Calculated properties

Task: estimate the r2SCAN meta-GGA result for Sc4Ti20N13 (No. 12).
Answer: formation energy -1.49 eV per atom

Task: estimate the DFT (PBEsol) result for ordered CuSe0.5S0.5 (No. 122).
Answer: formation energy -0.17 eV per atom

Q: What does r2SCAN meta-GGA give for MgTi5O10 (No. 11)?
A: The formation energy is -3.26 eV per atom.

Task: estimate the r2SCAN meta-GGA result for TlCo3S5 (C2/m).
Answer: formation energy -0.47 eV per atom

Task: estimate the DFT (PBEsol) result for PbHg2Sc3Hf3N5 (No. 156).
Answer: formation energy -1.49 eV per atom

Task: estimate the r²SCANh result for Cu15AuB16S32 (No. 81).
Answer: formation energy -0.46 eV per atom

Task: estimate the r2SCAN meta-GGA result for Ba3LaBC25F5 (No. 143).
Answer: formation energy -0.93 eV per atom

Q: What does HSE06 hybrid DFT give for InGa2N3 (Cmc21)?
A: The formation energy is -0.34 eV per atom.

Task: estimate the r2SCAN meta-GGA result for Sc2CoNi2Si (No. 12).
Answer: formation energy -0.63 eV per atom

Q: What does r²SCAN+rVV10 give for Cs4(NH2)2S (No. 127)?
A: The formation energy is -0.53 eV per atom.

Task: estimate the r2SCAN meta-GGA result for Zn22Be3S24 (No. 1).
Answer: formation energy -0.94 eV per atom

Task: estimate the r²SCAN+rVV10 result for LiGdHg16Be2Se20 (No. 81).
Answer: formation energy -0.42 eV per atom